Task: estimate the PET-MAD-S 1.6+D3(BJ) (machine-learned potential) result for ordered InTe0.5Se0.5 (space group No. 187) (P-6m2 ordering, 0% unlike pairs).
Answer: E_form -0.55 eV/atom

Q: What does BEEF-vdW give for the Co-Pt-Ni compound Co2PtNi4 (space group No. 44) (remark: doubtful: it includes the strain energy of another functional's geometry)?
A: The E_form is 0.01 eV/atom.

Q: What does mBEEF give for Ag2CrFSe2 (space group No. 59) (ferromagnetic configuration) (remark: doubtful: it includes the strain energy of another functional's geometry)?
A: The E_form is -0.71 eV/atom.

Q: What does PET-OMat-S (machine-learned potential) give for titanium niobium carbide (TiNbC) (space group No. 156) (P3m1 ordering, 25% unlike pairs)?
A: The E_form is -0.57 eV/atom.

Q: What does PET-OMat-S (machine-learned potential) give for the Fe-Zn compound FeZn12 (space group No. 204)?
A: The E_form is 0.03 eV/atom.

Task: estimate the PET-OMat-S (machine-learned potential) result for the Be-Hf-Ta compound Be8HfTa3 (space group No. 69).
Answer: E_form -0.21 eV/atom

Q: What does mBEEF give for ClMgSbTe2 (space group No. 12)?
A: The E_form is -0.78 eV/atom.

Task: estimate the DFT-PBEsol result for the Mg-Li-Ag compound Mg3LiAg2 (space group No. 123).
Answer: E_form -0.20 eV/atom

Task: estimate the DFT-PBEsol result for Cu2CoHfSe4 (space group I-42m).
Answer: E_form -0.37 eV/atom

Task: estimate the hybrid DFT (HSE06) result for Al4In2P5Sb (space group No. 156).
Answer: E_form -0.48 eV/atom

Task: estimate the hybrid DFT (HSE06) result for sodium copper sulfide (NaCu3S2) (space group No. 166) (remark: doubtful: it includes the strain energy of another functional's geometry).
Answer: E_form -0.41 eV/atom

Q: What does SCAN+rVV10 give for BiClSe2Zn4 (space group No. 139)?
A: The E_form is -0.30 eV/atom.

Q: What does optB86b-vdW give for CaGePdSi2 (space group No. 107) (remark: doubtful: it includes the strain energy of another functional's geometry)?
A: The E_form is -0.50 eV/atom.

Q: What does hybrid DFT (HSE06) give for the Ti-Co-Pd compound Ti6CoPd (space group No. 200)?
A: The E_form is -0.11 eV/atom.

Q: What does DFT-PBEsol give for MgHg3Te4 (space group P-43m)?
A: The E_form is -0.32 eV/atom.

Task: estimate the RPA@r2SCAN result for the In-Al compound InAl2 (space group No. 139) (remark: doubtful: it includes the strain energy of another functional's geometry).
Answer: E_form 0.13 eV/atom

Q: What does hybrid DFT (HSE06) give for NbS2SeSnTe (space group No. 8) (remark: doubtful: it includes the strain energy of another functional's geometry)?
A: The E_form is -0.55 eV/atom.

Q: What does DFT-PBEsol give for the Sc-Cu-Zn-Al compound ScCuZnAl (space group No. 216)?
A: The E_form is -0.40 eV/atom.

Q: What does SOGGA give for zinc bismuth oxide (ZnBi2O6) (space group No. 5) (remark: doubtful: it includes the strain energy of another functional's geometry)?
A: The E_form is -0.91 eV/atom.

Q: What does DFT-PBEsol give for C2Ge2Nb3Ti (space group No. 156)?
A: The E_form is -0.70 eV/atom.

Task: estimate the hybrid DFT (HSE06) result for the W-Co compound WCo7 (space group No. 225) (remark: doubtful: it includes the strain energy of another functional's geometry).
Answer: E_form 0.10 eV/atom

Q: What does MACE-MPA-0 (machine-learned potential) give for the Cr-Cd compound CrCd3 (space group No. 221) (remark: not the ground state)?
A: The E_form is 0.23 eV/atom.

Q: What does RPA@PBEsol give for the W-Pt compound W3Pt (space group No. 223) (remark: doubtful: it includes the strain energy of another functional's geometry)?
A: The E_form is 0.02 eV/atom.

Task: estimate the r2SCAN+D3(BJ) result for AlCl6Sb (space group No. 12).
Answer: E_form -1.41 eV/atom

Task: estimate the DFT (r2SCAN) result for the La-Ag-Pd-Sn compound La4AgPdSn8 (space group No. 8).
Answer: E_form -0.73 eV/atom

Q: What does DFT (r2SCAN) give for ordered In0.5Ga0.5BAs2 (space group No. 1)?
A: The E_form is 0.02 eV/atom.

Q: What does hybrid DFT (HSE06) give for strontium hafnium tin oxide (SrHfSn2O6) (space group No. 216)?
A: The E_form is -2.32 eV/atom.

Task: estimate the DFT (LDA) result for silver calcium iodide (Ag2CaI4) (space group No. 12) (remark: doubtful: it includes the strain energy of another functional's geometry).
Answer: E_form -1.03 eV/atom

Q: What does DFT (r2SCAN) give for lanthanum ruthenium lead silicide (La2Ru2PbSi) (space group No. 99)?
A: The E_form is -0.57 eV/atom.

Task: estimate the MACE-MPA-0 (machine-learned potential) result for LuScNi2Ga4 (space group Amm2).
Answer: E_form -0.66 eV/atom

Task: estimate the DFT-PBEsol result for titanium nickel silicide (TiNi3Si2) (space group No. 12).
Answer: E_form -0.68 eV/atom

Q: What does RPA@r2SCAN give for H2HgF4 (space group C2/m) (remark: doubtful: it includes the strain energy of another functional's geometry)?
A: The E_form is -1.50 eV/atom.